## SnInPd (P4mm), under 4 GPa
DFT (PBEsol) results
V/N: 19.7 Å³/atom

## selenium trioxide (P-421c), under 6 GPa
rev-vdW-DF2 results
effective mass of electrons: 0.47 mₑ

## RbSO4F (P-1)
DFT (PBEsol) results
length of lattice vector a: 5.479 Å
b-axis lattice constant: 5.660 Å
c lattice constant: 7.587 Å
ρ: 3.038 g/cm³
average nearest-neighbor distance: 1.671 Å

## Rb2AsSiH (P21/m)
PET-MAD-S 1.6 (machine-learned potential) results
compression modulus: 23 GPa

## MnNaSb2 (P4/nmm)
DFT-LDA results
remark: doubtful: it relaxed to a cell whose proportions differ from the given one's by over 8%
V/N: 23.2 Å³/atom

## Sn2Pb5Se2Te5 (R3m), under 1 GPa
r2SCAN meta-GGA results
V/N: 31.9 Å³/atom

## CoRh5 (P-3m1)
r2SCAN meta-GGA results
remark: doubtful
formation energy: 0.02 eV per atom

## Al2Ir3Ta (P4/mmm), under 5 GPa
HSE06 hybrid DFT results
D(E) averaged from about 0.2 eV below to about 0.2 eV above EF: 0.219 states/eV per atom

## MgZr2N (Cmcm)
HSE06 hybrid DFT results
theoretical energy band gap: 0.00 eV

## Li2I3BrF2 (I4mm)
r2SCAN meta-GGA results
formation energy: -1.14 eV per atom

## Ni2Mn (Immm)
AM05 results
remark: not the ground state
magnetization M: 0.54 Bohr magnetons per atom

## AgAuTi2 (Pmm2)
SCAN+rVV10 results
remark: doubtful: it includes the strain energy of another functional's geometry
formation energy: -0.36 eV per atom

## ordered LaBiO2I1.5Br0.5 (I4mm)
DSH results
theoretical direct gap Eg,dir: 3.478 eV

## BaRhWO6 (P312)
LDA+SOC results
magnetization M: 0.10 Bohr magnetons per atom

## C2N2S2Se (Pnma), +2.4% biaxial strain in the (001) plane
r2SCAN+D3(BJ) results
harmonic mean of the directional hole effective masses: 2.441 mₑ
total energy per atom referenced to zero strain: 1.186 meV atom⁻¹
mean in-plane stress σ∥ (positive = tensile): 0.414 GPa

## ordered In0.8Ga0.2P0.6As0.4 (Imm2), biaxially strained by +2% in the (001) plane
HSE06 hybrid DFT results
length of lattice vector a: 4.247 Å
b-axis lattice constant: 21.33 Å
c lattice constant: 5.751 Å
ρ: 4.921 g/cm³
average nearest-neighbor distance: 2.520 Å
shortest Ga–neighbor distance in the first coordination shell: 2.396 Å

## ordered Y3Au2Al0.5Ga0.5 (Cmmm)
HISS results
D(E) averaged from about 0.4 eV below to about 0.4 eV above EF: 0.391 states/eV per atom

## Zn2Cr4CAs (P-3m1)
DFT (PBEsol) results
compression modulus: 174 GPa

## Ca2ScAgS4 (P2/m)
WC results
remark: doubtful
effective mass of electrons: 0.53 mₑ

## AlScBa3O6 (Cmmm)
SevenNet-l3i5 (machine-learned potential) results
Voigt–Reuss–Hill shear modulus: 48.39 GPa
VRH Young's modulus: 124.3 GPa
max. Γ phonon freq. (computed cell): 641.0 cm^-1
relative energy vs. Cmcm ordering: 1.108 meV atom⁻¹
VRH Poisson's ratio: 0.284
longitudinal wave speed cL in a polycrystal: 5.453 km/s

## AgAl6Sn (P4/mmm)
PET-MAD-S 1.6 (machine-learned potential) results
Voigt–Reuss–Hill shear modulus: 22.79 GPa
VRH Young's modulus: 62.60 GPa
C11: 111.0 GPa
C12: 73.25 GPa
C13: 64.93 GPa
C33: 113.2 GPa

## SnNiCu2 (P4/mmm)
HSE06 hybrid DFT results
lowest Γ-point phonon frequency excluding acoustic modes (imaginary reported as negative): 116.8 cm^-1

## In4GeS3 (I4/mmm), under 1 GPa
HSE06 hybrid DFT results
theoretical energy band gap: 0.00 eV

## Os2YGe2 (I4/mmm)
DFT-LDA results
lowest Γ-point phonon frequency excluding acoustic modes (imaginary reported as negative): 83.90 cm^-1